Calculated properties

| crystal | case | theory | remark | shortest nonbonded distance from adsorbate H to surface O [Å] | largest change in S-H bond length on adsorption [Å] |
|---|---|---|---|---|---|
| amorphous SiO₂ bearing 4.1 Si-CH₃ per nm², with adsorbed H₂S | non-dissociative adsorption, θ = 0.69 nm⁻² | r2SCAN+rVV10 | one small patch, and a learned potential made the glass | 2.45 | 0.004 |